Computed values

* GaRhY (Pnma): r²SCAN shear modulus 29 GPa, elastic modulus (E) 82 GPa
* FeSbO$_4$ (Cmmm): r2SCAN+U MFP above which phonons contribute half of κ$_L$ at 300 K from the Boltzmann transport equation with r²SCAN+U 58.4 nm, four-phonon contribution to the total scattering rate of heat-carrying phonons at 300 K (BTE, r2SCAN+U) 3.9 %
* monoclinic Gd2O3 (C2/m): HSE06, on the structure from r2SCAN, of the electrons alone, at long wavelengths HSE06-calculated refractive-index anisotropy Δn 0.039, n (HSE06) 2.013; vs experiment: refractive index = 2.04 (B, at 589 nm)
* Y$_2$TeS$_2$ (Immm): strained cells' levels (r2SCAN, without spin-orbit coupling) valence-band deformation potential 2.8 eV